First-principles data

* LiCdO3H3 (space group R3c): r2SCAN+D4 net spin moment 0.00 μB per atom